Simulation summary

[r2SCAN] orthorhombic Cd3Y (space group Cmcm): elastic constant C11 = 70.2 GPa, elastic constant C12 = 57.2 GPa, elastic constant C13 = 52.2 GPa, elastic constant C22 = 97.8 GPa, elastic constant C23 = 31.7 GPa, elastic constant C33 = 123 GPa